Calculated properties

crystal, case, method, remark, energy relative to the polar Pca21 film [meV per formula unit]
polar Pca2₁ phase of Hf0.5Zr0.5O2 with 6.25 cat.% La and compensating vacancies on 1.56% of O sites, "film constrained in plane to the (001) net of the polar phase, biaxially strained by -1%, own lowest-energy orientation, alloy modeled by one Hf15Zr15La2O63 SQS", r²SCAN+rVV10, not checked against measurements, 0.0